We ran r2SCAN on a Zn atom (bonded to 4 O; 3.46 Å from the defect) at an O vacancy holding two H (charge 0; as two H on metals; the missing O was bonded to 2 In and 2 Zn; nearest metals In at 2.1 Å, Zn at 2.2 Å, Zn at 2.3 Å, In at 2.3 Å and Zn at 3.3 Å) in In-Zn-O in the amorphous phase (In:Zn at. ratio 2:1) (remark: such values missed their lab check; a learned potential made the glass) and found that its ⁶⁷Zn quadrupole coupling C_Q (eQV_zz/h) is 38.5 MHz and its EFG tensor asymmetry is 0.21.
We ran CCSD(T)//PBE0-D3(BJ) on the gas-phase reaction [BEt3]2 → 2 BEt3 (remark: not checked against measurements; the dimer is a loose pair) and found that its Δ_dissH(298 K) is 18.6 kJ mol⁻¹.
When perovskite-phase SrTiO₃ with Ca occupying 7 of the Sr sites in 8 formula units (single SQS, zero stress, space group Pm, pseudocubic axes a ≤ b ≤ c) is calculated with PBEsol (remark: the same calculation in r2SCAN+rVV10 missed its lab check; functionals disagree on how polar it is; the cell is polar, so this may be a frozen ferroelectric's response; omits the quantum motion that keeps real SrTiO3 non-polar), the soft-mode wavenumber along a is 54 cm-1, the soft-mode wavenumber along b is 49 cm-1, the soft-mode wavenumber along c is 49 cm-1, the relative weight of the soft mode in the phonon part of the permittivity (E ∥ a) is 0.60, the soft-mode fraction of the ionic dielectric constant along b is 0.89 and the relative weight of the soft mode in the phonon part of the permittivity (E ∥ c) is 0.27.
We ran rev-vdW-DF2//r2SCAN+rVV10 on a neutral C atom on Si's site in H/Si(001)-(2×1) (periodic surface cell, 2.36 nm²) (remark: r2SCAN+rVV10 missed its lab check) and found that its energy change on moving the atom from the ninth to the sixth layer is -0.03 eV.
We ran r2SCAN on the (O_N–Oᵢ) defect complex in β-Si₃N₄ [P6₃/m] (charge 0, Cs symmetry, atom: the defect's O with the shorter distance to its nearest Si, with 1 Si as neighbours) and found that its Einstein wavenumber ν̃_E in the stiffest direction with the remaining atoms held fixed is 745 cm-1, its second-highest vibrational wavenumber from the single-atom partial Hessian (all other atoms frozen) is 320 cm-1 and its ν̃_E (softest axis, all other atoms fixed) is 252 cm-1.
When the reaction Co(iPr-amd)* → Co(CH3CH(CH3)NC(CH3)NC(CH3)CH3)* + H* on Co/Si-terminated CoSi(100) (iPr-amd: N,N'-diisopropylacetamidinate) is calculated with harmonic transition-state theory on rev-vdW-DF2 (remark: this method missed its lab check on barriers; the barrier may be too low, as DFT didn't follow the whole path), the base-10 logarithm of the forward reaction rate constant in s⁻¹ at 200 °C is 2.2, the base-10 logarithm of the forward reaction rate constant in s⁻¹ at 300 °C is 4.2, the base-10 logarithm of the forward reaction rate constant in s⁻¹ at 400 °C is 5.6 and the log10 of the site-normalized backward rate constant in s⁻¹ at unit coverages, 300 °C is 4.4.
We ran RPBE//rev-vdW-DF2 on cyclo[CH(O)CHCHCHCHCH]* → cyclo[CCH(O)CHCHCHCH]* + H* on Ru(101̄1) and found that its activation energy from the adsorbed reactant is 0.71 eV.
When Cu (single atom) / free-standing pristine 1L 1T-PtSe₂ is calculated with RPBE on r2SCAN+rVV10 geometries (remark: not checked against measurements), the trans-sheet penetration energy barrier measured from the as-landed position is 1.38 eV and the permeation barrier across the sheet, referenced to the lowest-energy site is 1.41 eV.
When SiH₃OC(CH₃)(CHC(CH₃)(O))(ads) on Ni(111) is calculated with r2SCAN+rVV10//rev-vdW-DF2 (remark: the same calculation in rev-vdW-DF2 missed its lab check on binding energies; a lower, chelated state may have been missed; some starts fell apart, so it may be short-lived), the ΔG of adsorption at 200 °C and a pressure of 10 Pa, harmonic adsorbate model is 0.33 eV, the ΔG of adsorption at 300 °C and a pressure of 10 Pa, harmonic adsorbate model is 0.59 eV and the ΔG of adsorption at 400 °C and a pressure of 10 Pa, harmonic adsorbate model is 0.86 eV.
When an O atom (bonded to 1 In and 3 Zn; 2.54 Å from the defect) at an O vacancy (charge +2; the missing O was bonded to 1 In and 3 Zn; nearest metals Zn at 2.0 Å, Zn at 2.3 Å, In at 2.4 Å, Zn at 2.6 Å and Zn at 3.3 Å) in amorphous oxide with a metal composition of In:Ga:Zn = 1:1:4 is calculated with r2SCAN (remark: not checked against measurements; a learned potential made the glass; without the cell's charged background, about 0.2 eV higher per unit of positive charge; with the core hole its sign may differ), the ΔEB(O 1s, initial state) with respect to the pristine-film O average is 0.74 eV and the change in the atom's initial-state O 1s binding energy on introducing the defect is 0.80 eV.
When the sublimation 1/2 Al2(C2H7N2)2(Me)4(s) → AlC4H13N2(g) (C2H7N2 has SMILES CN(C)[NH-]) (hypothetical P1̄ molecular crystal with the packing of its Ga counterpart, primitive cell with Z = 1) is calculated with rev-vdW-DF2 (remark: this method missed its lab check on differences between like compounds), the ΔZPE of sublimation is -7.7 kJ mol⁻¹.
We ran ωB97M-V//ωB97X-D3(BJ) on loss of CO from gas-phase MoCl(CO)₃⁺ to form MoCl(CO)₂⁺ (remark: not checked against measurements; a ground state's spin is unsure) and found that its dissociation energy (T = 0 K) is 1.33 eV.
When cleavage through a sheet of interstitial Li in the (10-10) plane of AlN [P63mc] (wurtzite structure, 1.62 Li per nm² or 1 per 4 primitive cells of the plane, neutral cell, cut between atomic planes 1.79 Å apart, with Al and N outermost on both sides) is calculated with r2SCAN+rVV10 on r2SCAN geometries (remark: not checked against measurements), the change in the work of rigid separation from the pure host value, per lithium atom is -3.98 eV, the σ_max of the rigid traction–separation curve (estimated at the r²SCAN peak position) is 39.5 GPa and the peak traction change Δσ_max/σ_max,0 relative to the pure crystal (estimated at the r²SCAN peak opening) is -12.8 %.
We ran HSE06 on Ir3Ge7-type Mo₃Sb₇ (at the r2SCAN equilibrium geometry) and found that its ⟨vF⟩ is 3.12 ×10⁵ m/s.
We ran r2SCAN+rVV10//rev-vdW-DF2 on skutterudite RhP₃ (remark: not checked against measurements) and found that its formation energy per atom (from solid Rh and black phosphorus) is -0.7 eV per atom.
When the electron-attachment-induced fragmentation of vapor-phase As(O)H₂ into AsH₂⁻ and neutral O is calculated with CCSD(T)//ωB97X-D3(BJ) (remark: not checked against measurements), the Eth (thermochemical, 0 K) is 2.06 eV.
We ran r2SCAN+rVV10 on Ca-doped tetragonal (P42/nmc) ZrO₂ with Ca on 3.12% of cation sites and compensating vacancies on 1.56% of O sites (fully relaxed, single Zr₃₁CaO₆₃ SQS) and found that its mean Bader charge on Ca atoms is 1.58 e, its mean Bader charge on Zr atoms is 2.69 e and its mean Bader charge on O atoms is -1.35 e.
When the germanium recoil atom in SiGe [F4̄3m] (144-atom simulation box at 0 K, one trajectory at recoil energy 20.6 eV, 4 bonded Si neighbours, knock-on along [1 0.08 0.09] at 55° to the direction towards one of them, Si atom 4.4 Å forward along the recoil axis and 1.4 Å off it) is calculated with r2SCAN molecular dynamics, the excess potential energy over the defect-free crystal at t = 5.9 fs is 1.09 eV, the excess potential energy over the defect-free crystal at t = 9.05 fs is 2.24 eV, the excess potential energy over the defect-free crystal at t = 12.31 fs is 3.40 eV, the excess potential energy over the defect-free crystal at t = 17.45 fs is 4.66 eV, the excess potential energy over the defect-free crystal at t = 26.65 fs is 5.90 eV and the excess potential energy over the defect-free crystal at t = 40.46 fs is 8.14 eV.
When anatase TiO2 with 1 Mg for Ti and 1 O vacancy in 8 formula units (lowest arrangement found, stress-free, space group Cm, the ideal anatase cell's axes a ≤ b, single domain at 0 K and fixed strain) is calculated with r2SCAN+rVV10 with PBEsol's Born charges and ε∞ (remark: this method missed its lab check; the anatase cell is probably only metastable; the cell is polar, so this may be a frozen ferroelectric's response), the ⟨εs⟩ is 41.0, the static relative permittivity along the a axis is 38.5, the total (electronic + ionic) dielectric constant along b is 64.4 and the static relative permittivity along the c axis is 20.3.
We ran RPBE//rev-vdW-DF2 on N atom transfer from adsorbed CH₂N to the Al-terminated RuAl(100) surface, leaving CH₂* (remark: not checked against measurements) and found that its reaction energy at infinite separation of the adsorbed species is 0.27 eV.
When an N atom (in C8H21N2Si; bonded to H, C and Si) of reacted SiH2(NHtBu)2 (split into C8H21N2Si (on Co and Si) and H (on Co and Si)) on uncovered (111) face of CoSi₂ with a terminal silicon–cobalt–silicon trilayer (adsorbed at an areal density of 0.91/nm²) is calculated with r2SCAN ΔSCF on r2SCAN+rVV10 geometries (remark: not checked against measurements; other products may be lower), the core-level N 1s binding-energy shift (relative to N bonded to H, C and Si in gaseous SiH2(NHtBu)2, after adding the adsorbate-free surface's work function) is -0.47 eV, the initial-state part of the N 1s shift (relative to N bonded to H, C and Si in gaseous SiH2(NHtBu)2, after adding the adsorbate-free surface's work function) is 1.60 eV and the final-state (screening) part of the N 1s shift (relative to N bonded to H, C and Si in gaseous SiH2(NHtBu)2, after adding the adsorbate-free surface's work function) is -2.07 eV.
We ran r2SCAN-D4/SMD//B3LYP-D4 with no outer waters and a literature proton hydration energy on the acid dissociation equilibrium [Mo(H₂O)₆]³⁺ ⇌ [Mo(OH)(H₂O)₅]²⁺ + H⁺ in water (remark: the same calculation in ωB97M-V/SMD missed its lab check; the method's mean absolute error on like measurements is 4.0 log units) and found that its pKa (25 °C) is -2.1.
When the first intermediate in the aqueous cleavage of the Si-H bond of Si(GeH3)3-H (a cluster model of SiGe) by OH⁻ (3 further explicit waters, etchant at 1 mol/L, associative path; at this point: adduct) is calculated with ωB97M-V/SMD//B3LYP-D4, the Si-H Wiberg bond order (bond to the leaving group) is 0.89, the IAO charge on the central Si atom is 0.54 e, the IAO partial charge of the leaving hydrogen atom is -0.16 e and the Si-O Wiberg bond order (new bond) is 0.45.
When a Hᵢ center in V [Im3̄m] (ground-state configuration, H adjacent to 4 V, H₂ gas as the H reservoir) is calculated with PBEsol on rescaled r2SCAN geometries (remark: run without spin, though r2SCAN would give the crystal moments), the solution energy without ZPE correction is -0.51 eV and the ZPE-corrected solution energy (ZPE from r2SCAN) is -0.39 eV.
When Ti(0001) with a single Ti adatom is calculated with transition-state theory on RPBE with PBEsol's prefactor (remark: the same calculation in r2SCAN+rVV10 missed its lab check on barriers), the site-to-site jump frequency per path along the easiest direction at 25 °C is 5.2e+10 s⁻¹.
When Al₀.₇₅Sc₀.₂₅N:P (wurtzite, 4.17% of anion sites substituted) (fully relaxed, single Al₃₆Sc₁₂P₂N₄₆ SQS) is calculated with LDA (remark: not checked against measurements), the cell length a is 3.232 Å and the c is 4.980 Å.
We ran CCSD(T)//ωB97X-D3(BJ) on the reaction ZrO₂(g) + e⁻ → ZrO(g) + O⁻(g) (remark: not checked against measurements; a ground state's spin is unsure) and found that its Eth (thermochemical, 0 K) is 5.03 eV.
When an O vacancy near the interface of amorphous Al2O3 on amorphous In3GaZn2O8 (2.0 Å into the amorphous Al2O3 from interface 1, at a site bonded to 2 Al + 1 In) is calculated with HISS (remark: one site in one model; a metastable level in HSE06; includes a wider rearrangement of the stack; not converged with the cell's size; the same calculation in HSE06 missed its lab check), the (+1/0) charge transition level above the VBM of amorphous In₃GaZn₂O₈ is 2.77 eV.
We ran r2SCAN on r2SCAN+rVV10 geometries on the reaction Ta-O + NH3 → Ta-NH2 + H-O of one molecule with one Ta-O bond in Ta₂O₅ (amorphous) (one bond chosen as representative, 2.02 Å long, coordination 6 O at the attacked Ta and 2 Ta at the leaving O, angle at that O 167°) (remark: not checked against measurements; a learned potential made the glass; other bonds change too; the search is unsure in glasses with a metal) and found that its energy of the molecular precursor state relative to the gas-phase molecule plus the empty glass is -0.61 eV.
When the gas-phase reaction Cu(tfac)2 → Cu(tfac) + tfac (tfac: trifluoroacetylacetonato) is calculated with ωB97M-V//PBE0-D3(BJ) (remark: not checked against measurements), the enthalpy of bond dissociation at 298 K is 297.9 kJ mol⁻¹, the Gibbs free energy of reaction at 298 K and 1 bar is 234 kJ mol⁻¹, the Gibbs free energy of reaction at 500 K and 1 bar is 189 kJ mol⁻¹ and the Gibbs free energy of reaction at 700 K and 1 bar is 143 kJ mol⁻¹.
When delta-Ni₅Ga₃ (DFT-r2SCAN optimised structure, c0 < a0 < b0) is calculated with r2SCAN+SOC, the (ρ₀λ)_a, constant mean free path is 11.1 ×10⁻¹⁶ Ω m², the ρ₀λ product along b (constant mean free path approximation) is 16.5 ×10⁻¹⁶ Ω m², the ρ₀λ product along c (constant mean free path approximation) is 12.6 ×10⁻¹⁶ Ω m² and the ρλ (constant λ, from direction-averaged σ) is 13.0 ×10⁻¹⁶ Ω m².
We ran transition-state theory on PBE0-D3(BJ) on the gas-phase reaction ZrI4 + H2O → ZrI3(OH) + HI (remark: not checked against measurements; the barrier from the reactants' complex may be much higher) and found that its log10(k′/s⁻¹), with k′ the pseudo-first-order rate constant at 100 Pa co-reactant and 200 °C is 1.0, its log10(k′/s⁻¹), with k′ the pseudo-first-order rate constant at 100 Pa co-reactant and 300 °C is 1.5 and its log10(k′/s⁻¹), with k′ the pseudo-first-order rate constant at 100 Pa co-reactant and 400 °C is 1.8.